{"compound": "LaYB2O6", "space_group": "P-1", "system": "site: La1", "method": "PBEsol, at the excited state's structure", "energy depth of the 5d state of trivalent cerium below the conduction-band edge [eV]": 0.74}
{"compound": "La3Si6N11", "space_group": "P4bm", "system": "site: La1", "method": "r²SCAN+U, at the excited state's structure", "energy depth of the 5d state of trivalent cerium below the conduction-band edge [eV]": 0.64}
{"compound": "Gd3LuMgSi3O13", "space_group": "P63", "method": "r²SCAN+U, at the excited state's structure", "energy depth of the 5d state of trivalent cerium below the conduction-band edge [eV]": 0.68}
{"compound": "LiGd2SiB3O10", "space_group": "P21", "method": "r²SCAN+U, at the excited state's structure", "energy depth of the 5d state of trivalent cerium below the conduction-band edge [eV]": 0.79}